Calculations on the dissociation of adsorbed SiH(CH3)3 into adsorbed Si(CH3)3 and H on O-precovered Mo(110) (10.7 O atoms per nm²) (1.12 nm² cell) with harmonic transition-state theory on r²SCAN+rVV10//rev-vdW-DF2 (remark: the same calculation in rev-vdW-DF2 missed its lab check on clean surfaces' barriers; the layer has a lower arrangement that the search missed; the barrier may be too high, as the path starts above the reactants' lowest state; the saddle has no imaginary mode on a rigid slab; any barrier to entering the layer is left out; may be too fast, as any rise to the separated fragments isn't counted) yield a log10 of the reactive sticking probability at 300 °C, assuming no blocking by the layer of -1.4.

With harmonic transition-state theory on optB88-vdW//rev-vdW-DF2, we obtain for the reaction HCOOH* → HCOO* + H* on Ir(111) precovered with 1.9 (EtCp) per nm² (1.61 nm² cell) (remark: the same calculation in rev-vdW-DF2 missed its lab check on clean surfaces' barriers; any barrier to entering the layer is left out) a log10 of the reactive sticking probability at 300 °C, assuming no blocking by the layer of 0.0.

Calculations on HCOOH* → HCOO* + H* on Ru(10-15) at a DMBD precoverage of 1.2 nm⁻² (1.69 nm² cell, dmbd: 2,3-dimethylbutadiene) with harmonic transition-state theory on rev-vdW-DF2 (remark: this method missed its lab check on clean surfaces' barriers; any barrier to entering the layer is left out) yield a log10 of the reactive sticking probability at 300 °C, assuming no blocking by the layer of 0.0.

Calculations on the reaction H2O* → OH* + H* on Rh(211) precovered with 2.8 CH2CHCH2 per nm² (1.07 nm² cell) with harmonic transition-state theory on rev-vdW-DF2 (remark: this method missed its lab check on clean surfaces' barriers; any barrier to entering the layer is left out) yield a log10 of the reactive sticking probability at 300 °C, assuming no blocking by the layer of -4.1.